First-principles data

compound & space group & theory & computed minimum direct band gap [eV] \\
\hline
PtCs2H4 & #136 & HSE12s & 4.400 \\
NaMg2AlS4 & I-42m & BLYP & 3.553 \\